Pb2NbO2(SeO3)2Br in P2_1, #4 was studied in r²SCAN, where its nearest neighbours (Se–O) equals 1.67 Å, its nearest neighbours (Nb–O) equals 1.77 Å, its nearest neighbours (Pb–O) equals 2.47 Å and its nearest neighbours (Pb–Br) equals 3.04 Å.
Within r²SCAN+rVV10, CsPbBeCl5 in C2/c is found to have a mean Bader charge (Cs) of 0.88 e, a mean Bader charge (Pb) of 1.35 e, a mean Bader charge (Be) of 1.73 e and a mean Bader charge (Cl) of -0.79 e.